Relaxed structures from a DFT study of an As vacancy near the interface of pseudomorphic Al0.25Ga0.75As on GaAs(001)

They can include metastable forms and reference structures, such as a clean host or a free molecule. Learned potentials proposed many of the starting structures, and made any amorphous part.

A periodic cell (Al24As191Ga168, charge -3), relaxed in HSE06:
383
Lattice="11.3359 11.3359 0 -11.3359 11.3359 0 0 0 34.0223" pbc="T T T"
As -1.401 4.24 0.69
As -4.24 7.078 0.685
As 1.435 7.073 0.677
As -7.051 9.913 0.663
As -1.396 9.907 0.67
As 4.263 9.901 0.677
As -9.898 12.73 0.689
As -4.221 12.733 0.66
As 1.428 12.732 0.67
As 7.096 12.737 0.69
As -7.061 15.568 0.68
As -1.397 15.557 0.66
As 4.257 15.576 0.684
As -4.232 18.397 0.68
As 1.423 18.387 0.662
As -1.394 21.234 0.689
Ga 0.016 2.82 2.097
Ga -2.823 5.66 2.097
Ga 2.85 5.654 2.088
Ga -5.656 8.493 2.096
Ga 0.013 8.49 2.088
Ga 5.681 8.486 2.088
Ga -8.474 11.316 2.092
Ga -2.813 11.32 2.085
Ga 2.846 11.322 2.087
Ga 8.516 11.319 2.097
Ga -5.641 14.148 2.083
Ga 0.016 14.149 2.085
Ga 5.676 14.159 2.097
Ga -2.812 16.977 2.083
Ga 2.843 16.992 2.096
Ga 0.02 19.81 2.092
As -1.404 1.404 3.522
As -4.244 4.244 3.522
As 1.431 4.242 3.52
As -7.078 7.077 3.522
As -1.405 7.078 3.521
As 4.264 7.072 3.518
As -9.9 9.9 3.515
As -4.239 9.913 3.519
As 1.426 9.91 3.518
As 7.094 9.905 3.52
As -7.065 12.741 3.517
As -1.405 12.741 3.519
As 4.258 12.741 3.521
As -4.235 15.571 3.516
As 1.423 15.574 3.519
As -1.405 18.401 3.517
Ga -2.825 2.825 4.934
Ga -5.661 5.661 4.937
Ga 0.01 5.66 4.934
Ga -8.491 8.491 4.941
Ga -2.825 8.495 4.935
Ga 2.843 8.493 4.931
Ga -11.321 11.321 4.93
Ga -5.655 11.326 4.937
Ga 0.01 11.326 4.935
Ga 5.676 11.326 4.934
Ga -8.488 14.16 4.931
Ga -2.822 14.158 4.935
Ga 2.841 14.161 4.935
Ga -5.655 16.991 4.93
Ga 0.009 16.991 4.937
Ga -2.824 19.824 4.931
As -1.412 4.246 6.358
As -4.247 7.082 6.36
As 1.423 7.081 6.358
As -7.078 9.914 6.362
As -1.412 9.915 6.361
As 4.255 9.913 6.358
As -9.91 12.746 6.356
As -4.244 12.748 6.362
As 1.421 12.748 6.361
As 7.089 12.747 6.358
As -7.077 15.581 6.358
As -1.412 15.58 6.362
As 4.254 15.583 6.36
As -4.245 18.413 6.358
As 1.421 18.413 6.362
As -1.41 21.246 6.355
Ga 0.005 2.829 7.773
Ga -2.83 5.664 7.777
Ga 2.839 5.664 7.774
Ga -5.664 8.498 7.781
Ga 0.004 8.498 7.777
Ga 5.672 8.497 7.774
Ga -8.497 11.332 7.779
Ga -2.83 11.332 7.781
Ga 2.838 11.332 7.777
Ga 8.507 11.331 7.773
Ga -5.663 14.166 7.779
Ga 0.004 14.165 7.781
Ga 5.671 14.166 7.777
Ga -2.83 16.999 7.779
Ga 2.837 16.999 7.781
Ga 0.004 19.833 7.778
As -1.417 1.417 9.195
As -4.252 4.252 9.199
As 1.417 4.251 9.196
As -7.086 7.086 9.203
As -1.418 7.086 9.2
As 4.251 7.085 9.197
As -9.919 9.919 9.2
As -4.252 9.92 9.204
As 1.416 9.92 9.2
As 7.084 9.919 9.196
As -7.085 12.754 9.201
As -1.418 12.754 9.203
As 4.25 12.754 9.2
As -4.251 15.587 9.201
As 1.416 15.588 9.204
As -1.418 18.421 9.201
Ga -0.003 0.003 10.618
Ga -2.835 2.835 10.619
Ga 2.832 2.837 10.619
Ga -5.669 5.669 10.622
Ga -0.001 5.669 10.619
Ga 5.666 5.67 10.62
Ga -8.505 8.505 10.624
Ga -2.835 8.503 10.623
Ga 2.833 8.503 10.62
Ga 8.499 8.504 10.619
Ga -5.671 11.339 10.625
Ga -0.001 11.337 10.623
Ga 5.667 11.337 10.619
Ga -2.836 14.172 10.624
Ga 2.833 14.171 10.623
Ga -0.003 17.007 10.625
As 1.409 1.425 12.037
As -1.423 4.257 12.038
As 4.244 4.259 12.038
As -4.257 7.09 12.042
As 1.411 7.091 12.039
As 7.077 7.092 12.038
As -7.094 9.927 12.044
As -1.423 9.925 12.042
As 4.245 9.925 12.039
As 9.91 9.927 12.036
As -4.258 12.761 12.043
As 1.411 12.759 12.042
As 7.079 12.759 12.038
As -1.425 15.594 12.043
As 4.245 15.593 12.042
As 1.409 18.43 12.044
Ga -0.007 2.842 13.464
Ga -2.839 5.674 13.465
Ga 2.827 5.676 13.464
Ga -5.676 8.509 13.466
Ga -0.006 8.509 13.465
Ga 5.66 8.509 13.464
Ga -8.514 11.349 13.465
Ga -2.841 11.344 13.466
Ga 2.827 11.342 13.465
Ga 8.494 11.342 13.464
Ga -5.678 14.181 13.465
Ga -0.008 14.177 13.466
Ga 5.662 14.175 13.465
Ga -2.845 17.014 13.465
Ga 2.827 17.012 13.466
Ga -0.013 19.85 13.465
As -1.428 1.428 14.879
As -4.26 4.26 14.881
As 1.405 4.264 14.88
As -7.097 7.097 14.882
As -1.427 7.096 14.881
As 4.237 7.099 14.88
As -9.941 9.941 14.881
As -4.262 9.93 14.881
As 1.406 9.93 14.882
As 7.072 9.931 14.88
As -7.101 12.771 14.881
As -1.43 12.766 14.882
As 4.24 12.763 14.881
As -4.268 15.604 14.882
As 1.405 15.598 14.881
As -1.435 18.437 14.881
Ga -0.021 0.021 16.32
Ga -2.843 2.843 16.309
Ga 2.821 2.854 16.313
Ga -5.678 5.678 16.308
Ga -0.008 5.683 16.309
Ga 5.65 5.686 16.313
Ga -8.522 8.522 16.297
Ga -2.844 8.515 16.308
Ga 2.821 8.515 16.311
Ga 8.482 8.515 16.313
Ga -0.013 11.349 16.309
Ga 5.653 11.344 16.309
Ga -5.683 11.353 16.301
Ga -2.851 14.187 16.304
Ga 2.821 14.18 16.308
Ga -0.017 17.019 16.301
As 1.398 1.446 17.731
As -1.428 4.265 17.719
As 4.225 4.281 17.731
As -4.262 7.097 17.719
As 1.4 7.104 17.725
As 7.055 7.111 17.732
As -7.109 9.94 17.709
As -1.432 9.935 17.722
As 4.232 9.936 17.725
As 9.89 9.938 17.731
As -4.274 12.774 17.714
As 1.4 12.768 17.722
As 7.071 12.764 17.719
As -1.439 15.61 17.714
As 4.239 15.599 17.719
As 1.396 18.445 17.709
Ga -5.691 8.522 19.13
Ga -8.518 11.359 19.147
Ga -2.855 11.36 19.141
Ga -5.689 14.195 19.146
Ga -0.024 14.191 19.141
Ga -2.859 17.025 19.146
Ga 2.814 17.027 19.13
Ga -0.024 19.854 19.147
Ga -0.009 2.874 19.17
Ga -2.839 5.683 19.15
Ga 2.813 5.704 19.174
Ga -0.011 8.527 19.16
Ga 5.632 8.523 19.174
Ga 2.809 11.347 19.16
Ga 8.462 11.346 19.17
Ga 5.653 14.175 19.15
As -7.095 7.095 20.545
As -4.286 9.94 20.537
As -1.442 12.779 20.548
As 1.396 15.622 20.537
As -1.426 1.426 20.556
As -4.261 4.261 20.554
As 1.383 4.313 20.602
As -1.429 7.101 20.562
As 4.201 7.135 20.603
As -9.931 9.931 20.556
As 1.394 9.942 20.575
As 7.023 9.953 20.602
As -7.109 12.783 20.564
As 4.235 12.765 20.562
As -4.284 15.62 20.56
As -1.447 18.445 20.564
Al -0.011 0.011 21.979
Ga -2.842 2.842 21.982
Ga 2.818 2.88 21.997
Al -5.679 5.679 21.977
Al 5.634 5.702 21.989
Ga -8.508 8.508 21.98
Ga -2.854 8.535 21.965
Ga 8.456 8.518 21.997
Al -5.682 11.361 21.973
Al -0.032 11.368 21.991
Ga -2.86 14.196 21.978
Ga 2.801 14.19 21.965
Al -0.025 17.018 21.973
Al 0.001 5.768 22.063
Ga 2.785 8.551 22.082
Al 5.567 11.335 22.063
As 1.406 1.427 23.387
As -1.422 4.265 23.383
As 4.211 4.314 23.417
As -4.255 7.086 23.374
As 7.022 7.126 23.417
As -7.081 9.925 23.383
As -1.45 9.926 23.355
As 9.909 9.93 23.387
As -4.28 12.778 23.384
As 1.409 12.787 23.355
As 7.071 12.758 23.383
As -1.442 15.616 23.384
As 4.25 15.591 23.374
As 1.411 18.417 23.383
As 1.309 7.245 23.537
As 4.09 10.028 23.537
Ga -0.003 2.856 24.814
Ga -2.836 5.672 24.819
Ga 2.795 5.779 24.836
Ga -5.646 8.513 24.812
Ga 5.556 8.541 24.836
Ga -8.5 11.345 24.801
Ga 8.48 11.339 24.814
Ga -2.793 11.387 24.786
Ga -0.052 14.13 24.785
Ga -5.682 14.211 24.799
Ga 5.664 14.172 24.819
Ga -2.875 17.018 24.799
Ga 2.823 16.982 24.812
Ga -0.009 19.836 24.801
Ga -0.029 8.832 25.119
Ga 2.503 11.366 25.119
As -1.42 1.42 26.22
As -4.255 4.255 26.217
As 1.413 4.271 26.224
As -7.077 7.077 26.207
As -1.426 7.06 26.203
As -9.92 9.92 26.215
As -4.206 9.914 26.205
As 7.065 9.923 26.224
As -1.223 12.56 26.239
As -7.074 12.752 26.215
As 4.275 12.762 26.204
As 1.421 15.542 26.205
As -4.243 15.579 26.237
As -1.416 18.41 26.215
As 4.127 7.209 26.317
Al 0.772 10.564 26.872
Ga -2.722 14.058 27.528
Al -0.001 0.001 27.628
Ga -2.839 2.839 27.64
Ga 2.838 2.842 27.618
Al -5.664 5.664 27.635
Al -0.006 5.688 27.646
Al 5.624 5.712 27.598
Ga -8.492 8.492 27.624
Ga 8.494 8.498 27.618
Ga 2.538 8.797 27.636
Al -5.633 11.318 27.603
Al 5.647 11.342 27.646
Al 0.018 16.969 27.603
Ga -2.773 8.488 27.655
Ga 2.847 14.109 27.656
As -1.185 9.931 28.825
As 1.404 12.521 28.825
As -4.245 7.078 29.043
As -7.064 9.913 29.032
As -9.913 12.748 29.042
As -4.185 12.713 29.001
As -1.377 15.521 29.001
As -7.055 15.571 29.036
As 4.258 15.581 29.043
As -4.235 18.391 29.036
As 1.423 18.4 29.032
As -1.412 21.249 29.042
As -1.41 4.245 29.053
As 1.449 7.042 29.067
As 4.294 9.886 29.066
As 7.091 12.746 29.053
Ga -2.678 11.249 30.301
Ga 0.087 14.014 30.301
Ga -0.014 8.474 30.397
Ga -8.485 11.325 30.443
Ga 2.861 11.35 30.396
Ga -5.613 14.133 30.409
Ga -2.798 16.949 30.409
Ga 0.01 19.821 30.443
Ga 0.006 2.828 30.462
Ga 2.846 5.636 30.455
Ga -2.83 5.665 30.463
Ga -5.647 8.49 30.454
Ga 5.699 8.491 30.454
Ga 8.507 11.329 30.462
Ga 5.671 14.165 30.463
Ga 2.845 16.983 30.454
As -4.178 9.919 31.811
As 1.437 9.899 31.831
As -1.367 12.703 31.814
As 1.416 15.514 31.811
As -1.401 1.401 31.888
As -4.245 4.244 31.887
As 1.436 4.223 31.895
As -7.074 7.074 31.878
As -1.399 7.07 31.881
As 4.278 7.058 31.874
As -9.908 9.908 31.871
As 7.112 9.9 31.895
As -7.047 12.734 31.857
As 4.266 12.735 31.881
As -4.225 15.561 31.857
As -1.399 18.383 31.857
Al -5.613 11.31 33.24
Al 0.034 11.302 33.248
Ga -2.789 14.125 33.229
Al 0.026 16.949 33.24
Ga -2.824 2.824 33.289
Al -5.66 5.66 33.292
Al 0.014 5.654 33.284
Ga -8.488 8.488 33.282
Ga -2.821 8.488 33.267
Ga 2.842 8.494 33.251
Al -11.319 11.319 33.29
Al 5.682 11.322 33.284
Ga -8.475 14.139 33.281
Ga 2.847 14.157 33.267
Al -5.644 16.98 33.272
Ga -2.804 19.811 33.281
